Computed values

monoclinic Ca4LaY3Zn4 in Cm by r²SCAN => density of electronic states g(E) within roughly 0.4 eV on either side of the Fermi level 0.878 states/eV per atom, maximum zone-centre phonon frequency ω_max of the modelled cell 193.0 cm^-1, excess enthalpy over a mechanical mixture of I4mm CaLaZn and I4mm CaYZn 8.691 meV/atom
Hf2AuCu in P4/mmm by LAK => density of electronic states g(E) within roughly 0.2 eV on either side of the Fermi level 0.926 states/eV per atom, average vF 3.160 10⁵ m/s